Calculated properties

Calculations on the point defect Va_Te in orthorhombic Sr3TeS2 (space group Immm, #71) with DD-RSH-CAM (remark: further charges may be stable) yield a transition level above valence band (+2/+1) of 1.48 eV, a transition level below conduction band (+2/+1) of 1.78 eV, a transition level above valence band (+1/0) of 2.56 eV and a transition level below conduction band (+1/0) of 0.71 eV.

With r2SCAN, we obtain for the (111) surface of U4Tc7Si6 (space group Im-3m) (ending in 3 Si over U4Tc6) a work function of 3.98 eV.

With r2SCAN with HSE06 band edges, we obtain for the point defect La_Ca in monoclinic Ca4SiN4 (space group P2_1/c, #14) (Wyckoff position 4e (0.05, 0.08, 0.38), at the chemical potential limit most favorable to the defect) a formation energy with Fermi level in mid gap of -0.36 eV.

With r2SCAN, we obtain for the Na_Ca–Va_F center in alpha-calcium difluoride a lowest energy found relative to the nearest pair (charge 0, 4.51 Å apart) of 0.20 eV.

With r2SCAN+rVV10, we obtain for the (116) surface of Sr2Ca2As2O (space group I4/mmm) (ending in half a plane of Sr2O over As, from the bulk band edges) an ionization potential of 3.69 eV.

With r2SCAN, we obtain for a (10-10) slab of hexagonal Zr4Al3C6 (zirconium aluminum carbide) (space group P6_3/mmc, #194) (terminated by a half-occupied layer of Zr4C2 over Zr2Al3C5) a work function of 3.72 eV.

Calculations on the T2-molybdenum borosilicide (101) surface (terminated by a half-occupied layer of Mo over Si) with r2SCAN yield a work function of 4.27 eV.

Calculations on the C_O–Ti_Hf center in monoclinic hafnium(IV) oxide with HSE06 yield a metastable transition level above valence band (+2/+1) of 3.29 eV, a metastable transition level below conduction band (+2/+1) of 2.39 eV, a metastable transition level above valence band (+1/0) of 3.23 eV, a metastable transition level below conduction band (+1/0) of 2.46 eV, a metastable transition level above valence band (0/-1) of 3.24 eV and a metastable transition level below conduction band (0/-1) of 2.44 eV.

Calculations on the (110) surface of HgZn3S4 (space group Pmn21) (ending in S over Zn and S) with r2SCAN yield an outer atoms move out from slab middle (S) of 0.08 Å.

With r2SCAN with HSE06 band edges, we obtain for N on S's site in SrAg2SiS4 (space group I222) a transition level above valence band (0/-1) of 0.04 eV and a transition level below conduction band (0/-1) of 1.67 eV.

Calculations on the point defect S_O in β-dimagnesium diphosphate (space group C2/m, #12) (on the 8j site with fractional coordinates 0.23, 0.15, 0.22) with HSE06 yield a transition level above valence band (+2/+1) of 1.63 eV, a transition level below conduction band (+2/+1) of 5.87 eV, a transition level above valence band (+1/0) of 1.63 eV and a transition level below conduction band (+1/0) of 5.86 eV.

Calculations on the point defect Si_Al in chalcopyrite AlInAs2 (under the most favorable growth conditions for the defect) with r2SCAN+rVV10 with HSE06 band edges yield a formation energy with Fermi level in mid gap of 0.23 eV.

Calculations on the point defect Fe_In in zinc blende indium monophosphide with r2SCAN+rVV10 with HSE06 band edges yield a transition level above valence band (0/-1) of 0.92 eV and a transition level below conduction band (0/-1) of 0.49 eV. Measurements on InP (F-43m) find a defect level above the valence band of 0.65 eV (for Fe, acceptor) and a defect level below the conduction band of 0.66 eV (for Fe, deep acceptor, electrical transport).

Calculations on SnSO4 (space group Pnma) with HSE06 yield a theoretical layer band gap of 5.60 eV.

Calculations on the point defect Va_H in monoclinic C12H10MgO5S (space group C2/c, #15) (8f lattice site located at 0.19, 0.31, 0.2) with r2SCAN+rVV10 with HSE06 band edges yield a unpaired electrons (charge 0) of 1 and a unpaired electrons (charge -1) of 0.00.

With r2SCAN, we obtain for a (100) slab of monoclinic LaErS3 (lanthanum erbium sulfide) (space group P2_1/m, #11) (terminated by S over Er (out of ErS), S (out of ErS) and LaS, from the bulk band edges) (remark: 4f levels left out) an electron affinity of 4.45 eV.

With r2SCAN+rVV10, we obtain for monoclinic CdNpO8Te2 (space group C2/m, #12) a volume of 15.1 Å³/atom.

With r2SCAN, we obtain for the point defect Va_O^{×} in 2H-CuYO2 (space group P6_3/mmc, #194) (O-rich limit) a formation energy of 5.60 eV.

With r2SCAN, we obtain for a neutral N vacancy in HfTi7N8 (space group Fm-3m) (site 8c at 0.25 0.25 0.25, N-rich) a formation energy of 2.91 eV.

With PBE0, we obtain for the point defect Al_La in hexagonal lanthanum sesquioxide (space group P-3m1, #164) a transition level above valence band (+1/0) of 1.10 eV and a transition level above valence band (0/-1) of 5.23 eV.

Calculations on a random alloy of In2Si1.5Ge0.5O7 (space group C2/m) with HSE06 yield a theoretical band gap with spin-orbit coupling of 4.48 eV, a theoretical least direct gap of 4.53 eV and a theoretical gap bowing of 0.16 eV.

With r2SCAN+rVV10 with HSE06 band edges, we obtain for the point defect Va_Se in monoclinic MgPSeS2 (space group C2/m, #12) (remark: further charges may be stable) a transition level above valence band (+1/0) of 0.38 eV and a transition level below conduction band (+1/0) of 3.06 eV.

Calculations on the dilute limit of S doping in hexagonal Tb-Ag-Pb compound TbAgPb (space group P6_3mc, #186) with r2SCAN (remark: it replaces Pb) yield a heat of solution at saturation of 2.79 eV and a change of volume of -10.5 Å³ per solute atom.

With HSE06, we obtain for the monoclinic Sn3Zn3Cu6Se4S8 (20-1) surface (space group Cm, #8) (terminated by Cu6Se4S2 over Zn3Sn3S6, from the bulk band edges) an electron affinity of 5.19 eV.